First-principles data

When Cs3RbPd2Te4 in C2 is calculated with SCAN (remark: doubtful: it includes the strain energy of another functional's geometry), the enthalpy of mixing ΔH_mix from the Immm end members Cs2PdTe2 and Rb2PdTe2 is 3.413 meV/atom.